Computed values

At the HSE level, a scandium–hydrogen defect pair (Sc_Hf–Hᵢ) in monoclinic hafnia (charge -1, spin 1/2, about C1 symmetry, nucleus: H with 1 O at 0.99 Å, 1 Hf at 2.35 Å and 1 Sc at 2.38 Å, part of the defect, 2.35 Å from the atom with the most spin) (remark: this charge is never the stable one) shows a ¹H A-tensor principal component of least magnitude of 11.4 MHz, an intermediate-magnitude principal value of the ¹H hyperfine tensor of -18.8 MHz and a strongest principal component of the ¹H hyperfine interaction of -28.6 MHz.